Calculated properties

Q: What does r2SCAN meta-GGA give for Os1 Si1 V1 (#62) (without spin polarization)?
A: The E_f is -0.41 eV/atom.

Q: What does r2SCAN meta-GGA give for Ce2 Ga1 Rh3 (#166)?
A: The E_f is -0.88 eV/atom.

Task: estimate the r2SCAN meta-GGA result for Ag2 F7 K1 (#5).
Answer: E_f -1.58 eV/atom

Q: What does r2SCAN meta-GGA give for Bi1 La2 Na1 O6 (#14)?
A: The E_f is -2.54 eV/atom.

Q: What does r²SCAN+rVV10 give for Na1 O6 Pb1 Ru1 Ti1 (#8)?
A: The E_f is -2.00 eV/atom.

Q: What does DFT (PBE) give for Mn2IrPd (P4/mmm)?
A: The E_f is -0.17 eV/atom.

Q: What does DFT (PBE) give for Fe1 La2 Na1 O6 (#14)?
A: The E_f is -2.42 eV/atom.

Task: estimate the r²SCAN+U result for Ag1 F7 V1 (#5).
Answer: E_f -2.30 eV/atom

Task: estimate the r2SCAN meta-GGA result for Fe2 Mn3 O12 Ta2 (#1).
Answer: E_f -2.29 eV/atom

Task: estimate the r²SCAN+rVV10 result for Cu1 Li1 Te2 (#36) (without spin polarization).
Answer: E_f -0.40 eV/atom

In the lab, SrP2O6 (phase not stated) shows a formation enthalpy of -587.5 kcal/mol (derived from vapour pressure data, Knudsen effusion).
Q: What does r2SCAN meta-GGA give for strontium metaphosphate (SrP2O6) (#20)?
A: The E_f is -2.69 eV/atom.

Task: estimate the DFT (PBE) result for CePt2Al2 (P4/nmm).
Answer: E_f -1.06 eV/atom

Q: What does r2SCAN meta-GGA give for CsHP2O6 (C2)?
A: The E_f is -2.19 eV/atom.

Task: estimate the r2SCAN meta-GGA result for Cs2 S9 Sr9 (#139).
Answer: E_f -2.16 eV/atom

Q: What does r²SCAN+rVV10 give for La(OH)3·H2O (#6)?
A: The E_f is -1.76 eV/atom.

Task: estimate the r²SCAN+U result for NaMnO2 (I41/amd).
Answer: E_f -2.02 eV/atom

Task: estimate the r2SCAN meta-GGA result for La2Cu5Zn12 (R-3m).
Answer: E_f -0.26 eV/atom

Q: What does r2SCAN meta-GGA give for Fe1 Mn2 O6 Re1 (#14)?
A: The E_f is -1.75 eV/atom.

Q: What does DFT (PBE) give for Bi1 K3 O4 (#121)?
A: The E_f is -1.27 eV/atom.

Q: What does r2SCAN meta-GGA give for N4 Na1 O2 Re3 (#15) (without spin polarization)?
A: The E_f is -0.68 eV/atom.

Task: estimate the r2SCAN meta-GGA result for Al2 Ni1 Zr6 (#189).
Answer: E_f -0.37 eV/atom

Task: estimate the r2SCAN meta-GGA result for As3 Mo2 P1 (#8).
Answer: E_f -0.33 eV/atom

Task: estimate the r²SCAN+rVV10 result for Au1 Te2 Tl1 (#63) (without spin polarization).
Answer: E_f -0.07 eV/atom

Task: estimate the r2SCAN meta-GGA result for Hf2Ni3Si8 (Amm2).
Answer: E_f -0.45 eV/atom

Q: What does r2SCAN meta-GGA give for Al2 F9 Fe1 Rb1 (#65)?
A: The E_f is -3.42 eV/atom.

Q: What does r²SCAN+U give for As3 La1 Mn3 Na3 O15 (#176)?
A: The E_f is -2.12 eV/atom.

Task: estimate the r2SCAN meta-GGA result for Au4 Hf6 Rh3 Sn7 (#146).
Answer: E_f -0.55 eV/atom

Task: estimate the r²SCAN+rVV10 result for TlLuMg3S5 (P21/m).
Answer: E_f -1.66 eV/atom

Task: estimate the DFT (PBE) result for K3SbO4 (I-42m).
Answer: E_f -1.55 eV/atom

Q: What does r2SCAN meta-GGA give for Hf3Ni2Si3 (Cmcm)?
A: The E_f is -0.90 eV/atom.

Q: What does r2SCAN meta-GGA give for Er1 Ga4 Mo2 (#139)?
A: The E_f is -0.41 eV/atom.

Task: estimate the r2SCAN meta-GGA result for Cs2GeF6 (Fm-3m).
Answer: E_f -3.02 eV/atom